Computed values

r²SCAN gives Fe2 Hf2 Mn2 Si5 in No. 72 a D$_{calc}$ of 7.99 g/cm³, a formation energy ΔE$_{cp}$ relative to the most competing phases of 40 meV atom⁻¹, a cohesive energy of 5.21 eV per atom and a Fermi-level density of states of 0.37 per eV per atom.
r²SCAN predicts that Sn2 Ti1 W1 in No. 2 has an E$_{form}$ of -0.08 eV per atom.